DFT results

DFT (r2SCAN) gives O at the coincidence interface of Cu(111) with O-terminated α-Al2O3(0001) (most favorable segregation site, 1 solute per 0.72 nm², supercell with 13:4 surface cells, rotation angle 13.9°, in-plane strains in Al2O3 of -4.2% and -4.2%) (remark: an idealized interface, with no sites tried inside the Al2O3; the host has moments that may be an artifact) a minimum O-Cu distance from the solute of 2.02 Å, a Bader partial charge of the O impurity atom of -1.12 e, a Hirshfeld spin moment of the O solute of 0.12 μB and a Voronoi volume of the O solute of 8.6 Å³. DFT (r2SCAN) predicts that O at the Σ13 (510)[001] STGB in fcc Cu (most favorable segregation site, 1 solute per 0.98 nm²) has a minimum O-Cu distance from the solute of 1.94 Å, a Bader partial charge of the O impurity atom of -1.15 e and a Voronoi volume of the O solute of 8.9 Å³.